Calculated properties

MoTe2, sheet; PBEsol; electron affinity: 3.78 eV
gallium(II) selenide, 2D sheet, 180°-twisted bilayer, Se-on-Se stacking; PBEsol+D3(BJ); electron affinity: 3.62 eV
magnesium iodide, 2D sheet, 180°-twisted bilayer, I-on-I stacking; r²SCAN+D3(BJ); electron affinity: 2.51 eV
SnBiSbTe4, sheet, two layers, turned 180°, Te over a deeper Te; PW91 (remark: doubtful); electron affinity: 4.33 eV
Ga1 In1 S1 Se1, 2D sheet, 2L, θ = 180°, Se-over-hollow registry; revPBE+D3(BJ); electron affinity: 4.49 eV
Bi2 Se2 Te1, 2D sheet, parallel bilayer, Se-on-Se stacking; vdW-DF-cx; electron affinity: 4.82 eV
Bi2 S1 Te2, 2D sheet; r²SCAN+D3(BJ); electron affinity: 4.42 eV
S1 Se1 Sn1, 2D sheet, two monolayers in the same orientation, selenium above tin; PBE0@PBE (remark: doubtful); electron affinity: 5.22 eV
PtSe2, sheet, two layers, parallel, Se over Pt; PBE+D3(BJ); electron affinity: 4.48 eV
PtS2, sheet, two layers, parallel, S over S; MS2; electron affinity: 4.62 eV
Bi1 S1 Sb1 Te2, 2D sheet; HSE06@PBE (remark: doubtful); electron affinity: 4.07 eV
gallium(II) sulfide, 2D sheet, 2L, θ = 180°, S-over-hollow registry; PBE+D3; electron affinity: 3.93 eV
Ga2 S1 Se1, 2D sheet, bilayer, 180° twist, S on top of Ga; LDA (remark: doubtful); electron affinity: 3.95 eV
Sb2Se3, sheet; PBE0@PBE; electron affinity: 4.39 eV
In1 Sb1 Se2 Te1, 2D sheet, two monolayers in the same orientation, tellurium above indium; RPBE+D3 (remark: doubtful); electron affinity: 5.49 eV
germanium monoselenide, 2D sheet, 180°-twisted bilayer, Ge-on-Ge stacking; PBE+SOC (remark: doubtful); electron affinity: 4.35 eV
SnSiCS, sheet, two layers, parallel, Sn over S; LDA (remark: doubtful); electron affinity: 3.58 eV
Se1 Te1 W1, 2D sheet; RPBE (remark: doubtful); electron affinity: 2.97 eV
germanium carbide, 2D sheet, parallel bilayer, C-on-C stacking; PBE; electron affinity: 3.22 eV
InS, sheet, two layers, parallel, S over In; PBE+D3; electron affinity: 4.72 eV
tin(IV) selenide, 2D sheet, 180°-twisted bilayer, Se-on-Se stacking; HSE06@PBE; electron affinity: 5.11 eV
Bi2S3, sheet, two layers, parallel, S over a deeper S; HSE06@PBE; electron affinity: 5.12 eV
Ge1 S1 Sb2 Te3, 2D sheet; r2SCAN (remark: doubtful); electron affinity: 4.14 eV
S1 Sb2 Se1 Te1, 2D sheet, two monolayers in the same orientation, tellurium above sulfur; r²SCAN+D3(BJ) (remark: doubtful); electron affinity: 5.61 eV